WRu3 (I4/mmm) by DFT (PBEsol) -> N(E) within ~0.2 eV of E_F 0.823 states/eV per atom, modulus of rigidity (Hill average) 182.4 GPa, Hill Young's modulus E_H 464.1 GPa, elastic modulus C11 494.0 GPa, elastic modulus C12 265.4 GPa, elastic modulus C13 259.0 GPa
InAlTe2 (R3m) by DFT-LDA -> N(E) within ~0.2 eV of E_F 0.222 states/eV per atom, Fermi velocity averaged over the Fermi surface 5.698 10⁵ m/s
BaFe2H6 (10-11) surface (P6/mmm), 6.2 Å thick layer by hybrid DFT (HSE06) -> N(E) within ~0.2 eV of E_F 0.078 states/eV per atom, spin polarisation in the vicinity of the Fermi level 35.35 %, maximum local spin moment 2.898 μ_B
Sc6IrAg5 (010) surface (Cmmm), 7.1 Å thick layer by MVS -> N(E) within ~0.2 eV of E_F 0.885 states/eV per atom
Y2CuTe (110) surface (Cmcm), 7.9 Å thick layer by r²SCAN+SOC -> N(E) within ~0.2 eV of E_F 0.974 states/eV per atom
Au2CuSn3 (11-20) surface (P6322), 7.4 Å thick layer by r²SCAN+D3(BJ) (remark: doubtful) -> N(E) within ~0.2 eV of E_F 0.568 states/eV per atom
FeCo5Ga4 (110) surface (P4/mmm), 8.0 Å thick layer by hybrid DFT (HSE06) -> N(E) within ~0.2 eV of E_F 0.211 states/eV per atom, spin polarisation in the vicinity of the Fermi level 14.33 %, maximum local spin moment 3.363 μ_B
TiWMoAl (110) surface (F-43m), 4.4 Å thick layer by rev-vdW-DF2 -> N(E) within ~0.2 eV of E_F 1.048 states/eV per atom
Ta5W4Cu (P4/mmm), (101) surface, 12.6 Å film by SG4 -> N(E) within ~0.2 eV of E_F 0.857 states/eV per atom
LaY2Sc2, (101) film, about 12 Å thick (on the ordered crystal's own axes), with Hf for the outermost Sc by hybrid DFT (HSE06) -> N(E) within ~0.2 eV of E_F 0.968 states/eV per atom
SrRh2Sn2 (101) surface (I4/mmm), 8.2 Å thick layer by DFT (r2SCAN) -> N(E) within ~0.2 eV of E_F 0.468 states/eV per atom
Ba4Ag2N (010) surface (P21/m), 7.7 Å thick layer by MS-PBEl (remark: doubtful: the cells may differ in a second way, such as a distortion that only some of them made, so their differences needn't come from the stated change) -> N(E) within ~0.2 eV of E_F 0.724 states/eV per atom
Y2Ta2C3 (C2/m), (001) surface, 16.3 Å film by DFT (r2SCAN) -> N(E) within ~0.2 eV of E_F 0.434 states/eV per atom
BaPdSi3 (I4mm), (100) surface, 6.6 Å film by MS-PBEl -> N(E) within ~0.2 eV of E_F 0.521 states/eV per atom
Ir2Pt (010) surface (Cmcm), 11.6 Å thick layer by HSE12s -> N(E) within ~0.2 eV of E_F 0.763 states/eV per atom
rhodium monoarsenide, (100) thin film, film thickness ~11 Å by DFT-LDA -> N(E) within ~0.2 eV of E_F 0.669 states/eV per atom